DFT results

According to DFT (r2SCAN), rhombohedral MgIr$_{3}$Si$_{7}$ (#167) has a F$_{vib}$(50 K) of 47 meV/atom, a F$_{vib}$(100 K) of 45 meV/atom, a F$_{vib}$(200 K) of 33 meV/atom, a F$_{vib}$(298 K) of 12 meV/atom, a F$_{vib}$(600 K) of -93 meV/atom and a F$_{vib}$(1000 K) of -290 meV/atom.

According to DFT (r2SCAN), monoclinic PtP$_{2}$O$_{7}$ (#14) has a F$_{vib}$(50 K) of 98 meV/atom, a F$_{vib}$(100 K) of 97 meV/atom, a F$_{vib}$(200 K) of 91 meV/atom, a F$_{vib}$(298 K) of 79 meV/atom, a F$_{vib}$(600 K) of 11 meV/atom and a F$_{vib}$(1000 K) of -128 meV/atom.

According to DFT (r2SCAN), tetragonal Cd$_{2}$OS (#122) has a F$_{vib}$(50 K) of 39 meV/atom, a F$_{vib}$(100 K) of 34 meV/atom, a F$_{vib}$(200 K) of 14 meV/atom, a F$_{vib}$(298 K) of -15 meV/atom, a F$_{vib}$(600 K) of -146 meV/atom and a F$_{vib}$(1000 K) of -378 meV/atom.

At the DFT (r2SCAN) level, Li8SiO6 (P63cm) shows a F$_{vib}$(50 K) of 86 meV/atom, a F$_{vib}$(100 K) of 85 meV/atom, a F$_{vib}$(200 K) of 81 meV/atom, a F$_{vib}$(298 K) of 71 meV/atom, a F$_{vib}$(600 K) of 9 meV/atom and a F$_{vib}$(1000 K) of -127 meV/atom.

At the DFT (r2SCAN) level, Ba2InTaO6 (Fm-3m) shows a F$_{vib}$(50 K) of 53 meV/atom, a F$_{vib}$(100 K) of 51 meV/atom, a F$_{vib}$(200 K) of 38 meV/atom, a F$_{vib}$(298 K) of 16 meV/atom, a F$_{vib}$(600 K) of -89 meV/atom and a F$_{vib}$(1000 K) of -285 meV/atom.

At the DFT (r2SCAN) level, orthorhombic Ca$_{2}$CuO$_{3}$ (#71) shows a F$_{vib}$(50 K) of 56 meV/atom, a F$_{vib}$(100 K) of 55 meV/atom, a F$_{vib}$(200 K) of 46 meV/atom, a F$_{vib}$(298 K) of 29 meV/atom, a F$_{vib}$(600 K) of -63 meV/atom and a F$_{vib}$(1000 K) of -241 meV/atom.

According to r2SCAN+rVV10, orthorhombic Ba$_{3}$GeS$_{5}$ (#62) has a F$_{vib}$(50 K) of 30 meV/atom, a F$_{vib}$(100 K) of 25 meV/atom, a F$_{vib}$(200 K) of 3 meV/atom, a F$_{vib}$(298 K) of -29 meV/atom, a F$_{vib}$(600 K) of -172 meV/atom and a F$_{vib}$(1000 K) of -420 meV/atom.

At the r2SCAN+rVV10 level, monoclinic Mg(H$_{2}$PO$_{4}$)$_{2}$·2H$_{2}$O (#14) shows a F$_{vib}$(50 K) of 175 meV/atom, a F$_{vib}$(100 K) of 174 meV/atom, a F$_{vib}$(200 K) of 168 meV/atom, a F$_{vib}$(298 K) of 158 meV/atom, a F$_{vib}$(600 K) of 104 meV/atom and a F$_{vib}$(1000 K) of -10 meV/atom.

At the r2SCAN+U level, trigonal CaZnCoF$_{6}$ (#163) shows a F$_{vib}$(50 K) of 47 meV/atom, a F$_{vib}$(100 K) of 45 meV/atom, a F$_{vib}$(200 K) of 33 meV/atom, a F$_{vib}$(298 K) of 12 meV/atom, a F$_{vib}$(600 K) of -93 meV/atom and a F$_{vib}$(1000 K) of -290 meV/atom.

At the r2SCAN+rVV10 level, orthorhombic Cs$_{2}$S$_{2}$ (#71) shows a F$_{vib}$(50 K) of 20 meV/atom, a F$_{vib}$(100 K) of 11 meV/atom, a F$_{vib}$(200 K) of -22 meV/atom, a F$_{vib}$(298 K) of -65 meV/atom, a F$_{vib}$(600 K) of -243 meV/atom and a F$_{vib}$(1000 K) of -538 meV/atom.

At the DFT (r2SCAN) level, Ag2InGaO4 (P-3m1) shows a F$_{vib}$(50 K) of 55 meV/atom, a F$_{vib}$(100 K) of 53 meV/atom, a F$_{vib}$(200 K) of 39 meV/atom, a F$_{vib}$(298 K) of 18 meV/atom, a F$_{vib}$(600 K) of -86 meV/atom and a F$_{vib}$(1000 K) of -280 meV/atom.

According to DFT (r2SCAN), monoclinic Sr$_{2}$TaN$_{3}$ (#15) has a F$_{vib}$(50 K) of 56 meV/atom, a F$_{vib}$(100 K) of 53 meV/atom, a F$_{vib}$(200 K) of 39 meV/atom, a F$_{vib}$(298 K) of 16 meV/atom, a F$_{vib}$(600 K) of -91 meV/atom and a F$_{vib}$(1000 K) of -290 meV/atom.

According to r2SCAN+rVV10, AcSI (R-3m) has a F$_{vib}$(50 K) of 22 meV/atom, a F$_{vib}$(100 K) of 15 meV/atom, a F$_{vib}$(200 K) of -13 meV/atom, a F$_{vib}$(298 K) of -52 meV/atom, a F$_{vib}$(600 K) of -216 meV/atom and a F$_{vib}$(1000 K) of -494 meV/atom.

At the DFT (r2SCAN) level, triclinic Cu$_{2}$WO$_{4}$ (#2) shows a F$_{vib}$(50 K) of 62 meV/atom, a F$_{vib}$(100 K) of 59 meV/atom, a F$_{vib}$(200 K) of 46 meV/atom, a F$_{vib}$(298 K) of 24 meV/atom, a F$_{vib}$(600 K) of -79 meV/atom and a F$_{vib}$(1000 K) of -270 meV/atom.

At the DFT (r2SCAN) level, hexagonal close-packed Zn shows a F$_{vib}$(50 K) of 22 meV/atom, a F$_{vib}$(100 K) of 17 meV/atom, a F$_{vib}$(200 K) of -9 meV/atom, a F$_{vib}$(298 K) of -45 meV/atom, a F$_{vib}$(600 K) of -201 meV/atom and a F$_{vib}$(1000 K) of -469 meV/atom.

According to DFT (r2SCAN), monoclinic Ba$_{2}$Ag(PO$_{4}$)$_{2}$ (#12) has a F$_{vib}$(50 K) of 77 meV/atom, a F$_{vib}$(100 K) of 74 meV/atom, a F$_{vib}$(200 K) of 63 meV/atom, a F$_{vib}$(298 K) of 43 meV/atom, a F$_{vib}$(600 K) of -49 meV/atom and a F$_{vib}$(1000 K) of -224 meV/atom.

According to r2SCAN+U, orthorhombic PbCrO(BO$_{3}$) (#62) has a F$_{vib}$(50 K) of 87 meV/atom, a F$_{vib}$(100 K) of 86 meV/atom, a F$_{vib}$(200 K) of 77 meV/atom, a F$_{vib}$(298 K) of 62 meV/atom, a F$_{vib}$(600 K) of -16 meV/atom and a F$_{vib}$(1000 K) of -172 meV/atom.

According to r2SCAN+rVV10, Ag2MgGeSe4 (I-4) has a F$_{vib}$(50 K) of 26 meV/atom, a F$_{vib}$(100 K) of 19 meV/atom, a F$_{vib}$(200 K) of -8 meV/atom, a F$_{vib}$(298 K) of -45 meV/atom, a F$_{vib}$(600 K) of -202 meV/atom and a F$_{vib}$(1000 K) of -470 meV/atom.

At the DFT (r2SCAN) level, cubic ZnAlCr$_{4}$S$_{8}$ (#216) shows a F$_{vib}$(50 K) of 46 meV/atom, a F$_{vib}$(100 K) of 45 meV/atom, a F$_{vib}$(200 K) of 33 meV/atom, a F$_{vib}$(298 K) of 13 meV/atom, a F$_{vib}$(600 K) of -90 meV/atom and a F$_{vib}$(1000 K) of -286 meV/atom.

At the r2SCAN+rVV10 level, monoclinic TaCl$_{4}$ (#12) shows a F$_{vib}$(50 K) of 35 meV/atom, a F$_{vib}$(100 K) of 31 meV/atom, a F$_{vib}$(200 K) of 13 meV/atom, a F$_{vib}$(298 K) of -16 meV/atom, a F$_{vib}$(600 K) of -146 meV/atom and a F$_{vib}$(1000 K) of -378 meV/atom.

At the DFT (r2SCAN) level, orthorhombic ScGaS$_{3}$ (#62) shows a F$_{vib}$(50 K) of 42 meV/atom, a F$_{vib}$(100 K) of 40 meV/atom, a F$_{vib}$(200 K) of 26 meV/atom, a F$_{vib}$(298 K) of 2 meV/atom, a F$_{vib}$(600 K) of -111 meV/atom and a F$_{vib}$(1000 K) of -320 meV/atom.

At the DFT (r2SCAN) level, double perovskite Ca$_{2}$ScSbO$_{6}$ shows a F$_{vib}$(50 K) of 65 meV/atom, a F$_{vib}$(100 K) of 64 meV/atom, a F$_{vib}$(200 K) of 56 meV/atom, a F$_{vib}$(298 K) of 41 meV/atom, a F$_{vib}$(600 K) of -43 meV/atom and a F$_{vib}$(1000 K) of -210 meV/atom.

At the DFT (r2SCAN) level, CuAl2CrTi2S8 (Cm) shows a F$_{vib}$(50 K) of 47 meV/atom, a F$_{vib}$(100 K) of 45 meV/atom, a F$_{vib}$(200 K) of 34 meV/atom, a F$_{vib}$(298 K) of 13 meV/atom, a F$_{vib}$(600 K) of -90 meV/atom and a F$_{vib}$(1000 K) of -284 meV/atom.

At the DFT (r2SCAN) level, AgTa3O8 (Ibam) shows a F$_{vib}$(50 K) of 67 meV/atom, a F$_{vib}$(100 K) of 65 meV/atom, a F$_{vib}$(200 K) of 54 meV/atom, a F$_{vib}$(298 K) of 36 meV/atom, a F$_{vib}$(600 K) of -55 meV/atom and a F$_{vib}$(1000 K) of -231 meV/atom.